Calculated properties

| Compound | Symmetry | System | Theory | Remark | Result |
|---|---|---|---|---|---|
| O3 Sc1 Y1 | Ibca, No. 73 | V_Y center, 8d: 0.25, 0.03, 0 | r²SCAN with HSE06 band edges | further charges may be stable | (2+/1+) level relative to the valence band maximum 0.96 eV; (2+/1+) level's depth below the conduction band minimum 4.66 eV; (1+/0) level relative to the valence band maximum 1.00 eV; donor ionization energy (1+/0) 4.62 eV; (0/2-) level relative to the valence band maximum 1.69 eV; (0/2-) level's depth below the conduction band minimum 3.93 eV |
| Ba3 O18 P4 V2 | P-1, No. 2 | N_O center, Wyck. 2i, x/a = 0.05, y/b = 0.48, z/c = 0.13 | r²SCAN with HSE06 band edges | - | (3+/2+) level relative to the valence band maximum 0.37 eV; (3+/2+) level's depth below the conduction band minimum 2.85 eV; (2+/1+) level relative to the valence band maximum 1.47 eV; (2+/1+) level's depth below the conduction band minimum 1.75 eV; (1+/0) level relative to the valence band maximum 1.99 eV; donor ionization energy (1+/0) 1.23 eV |